Computed values

With PBE0-D3(BJ) on r2SCAN+rVV10 geometries, we obtain for the reaction Al-O + H2 → Al-H + H-O of one molecule with one Al-O bond in amorphous phase of LaAlO₃ (one typical bond, r(Al–O) = 1.81 Å, CN(attacked Al) = 5 O, CN(leaving O) = 2 Al + 1 La, θ at O = 114°, 125° relative to the bond) (remark: barely checked against measurements; a learned potential made the glass; other bonds change too; probably about 0.2 eV too low, to judge by coupled cluster on molecules; the search is unsure in glasses with a metal; the attacked bond doesn't fully break) a transition-state energy relative to the gas-phase molecule and pristine glass of 2.22 eV.

Calculations on the reaction H2(g) + CH3* → H* + CH4(g) (exchange with a surface group; the molecule's H atom bonds to the surface group's C atom, and the rest of the molecule stays on the surface) at a surface Ga atom on otherwise uncovered GaP(110) (an adjacent P capped with H, A_cell = 1.25 nm²) with HSE06-D3(BJ)//r2SCAN+rVV10 (remark: not checked against measurements) yield an energy of the activated complex with the isolated reactants taken as zero of 1.23 eV and a reverse barrier from the adsorbed products of 1.47 eV.